We ran DFT-r2SCAN on an O atom (bonded to 4 Zn; 3.46 Å from the defect) at interstitial H (charge -1; as a hydroxyl; nearest metals Zn at 2.6 Å, Zn at 2.6 Å, Zn at 2.6 Å, Ga at 2.7 Å and Zn at 2.7 Å) in amorphous mixed oxide of indium, gallium and zinc in the atomic proportions 1:3:6 (remark: such values missed their lab check; a learned potential made the glass; metals trap two of the electrons, and in HSE06 such forms are almost never as stable as charge +1; includes a lasting rearrangement of the glass; the sign means little, as η is near 1) and found that its quadrupole coupling C_Q of ¹⁷O is -2.20 MHz and its field-gradient asymmetry η is 0.98.

When an O atom (of a hydroxyl; neighbours In at 2.21 Å (which has 6 O), In at 2.24 Å (5 O), In at 2.37 Å (6 O); H at 0.992 Å; 0.99 Å from the defect) at interstitial H (charge +1; as a hydroxyl; nearest metals Ga at 2.5 Å, In at 2.6 Å, In at 2.6 Å, In at 2.9 Å and In at 3.1 Å) in amorphous In-Ga-Zn oxide (In:Ga:Zn = 5:1:3) is calculated with DFT-r2SCAN (remark: such values missed their lab check; a learned potential made the glass), the quadrupole coupling C_Q of ¹⁷O is -4.90 MHz and the field-gradient asymmetry η is 0.50.

We ran r2SCAN with semicore states on an O atom (bonded to 1 Ga and 3 Zn at 1.86 to 2.13 Å) in amorphous Ga-Zn oxide (Ga:Zn = 1:2) (defect-free, quenched sample 3) (remark: such values missed their lab check; a learned potential made the glass) and found that its quadrupole coupling C_Q of ¹⁷O is 2.72 MHz.

We ran HSE06 on r2SCAN geometries on an O atom (bonded to 2 In, 1 Ga and 1 Zn; to 1 In, 1 Ga and 1 Zn without the defect; 3.30 Å from the defect) at an O vacancy (charge +2; the missing O was bonded to 1 In and 2 Ga; nearest metals Ga at 1.8 Å, In at 2.4 Å, Ga at 2.7 Å, Ga at 3.2 Å and In at 3.6 Å) in amorphous mixed oxide of indium, gallium and zinc in the atomic proportions 1:1:2 (remark: such values missed their lab check; a learned potential made the glass) and found that its quadrupole coupling C_Q of ¹⁷O is -3.51 MHz.

When an O atom (bonded to 4 Zn; 3.00 Å from the defect) at interstitial H (charge -1; as H on metal; nearest metals Zn at 1.6 Å, Zn at 2.4 Å, Zn at 2.4 Å, Zn at 2.7 Å and Zn at 3.2 Å) in amorphous In-Zn oxide (In:Zn = 1:3) is calculated with LAK on r2SCAN geometries (remark: such values missed their lab check; a learned potential made the glass; usually not the lowest form at this charge; includes a lasting rearrangement of the glass), the quadrupole coupling C_Q of ¹⁷O is -1.27 MHz.

We ran r2SCAN with semicore states on an O atom (bonded to 3 Ga at 1.83 to 1.94 Å) in amorphous mixed oxide of indium, gallium and zinc in the atomic proportions 1:4:1 (pristine, quenched model 6) (remark: such values missed their lab check; a learned potential made the glass) and found that its quadrupole coupling C_Q of ¹⁷O is 5.70 MHz.

We ran LAK on r2SCAN geometries on an O atom (bonded to 4 In at 2.07 to 2.25 Å) in amorphous ternary oxide containing indium and gallium in a mole ratio of 3 to 1 (pristine, quenched model 6) (remark: such values missed their lab check; a learned potential made the glass) and found that its quadrupole coupling C_Q of ¹⁷O is 2.67 MHz.

We ran LAK on r2SCAN geometries on an O atom (bonded to 3 Ga; 2.72 Å from the defect) at an O vacancy (charge 0; the missing O was bonded to 4 Ga; nearest metals Ga at 1.9 Å, Ga at 1.9 Å, Ga at 2.4 Å, Ga at 2.8 Å and Ga at 3.1 Å) in amorphous ternary oxide containing indium and gallium in a mole ratio of 1 to 5 (remark: such values missed their lab check; a learned potential made the glass; includes a lasting rearrangement of the glass) and found that its quadrupole coupling C_Q of ¹⁷O is 6.53 MHz.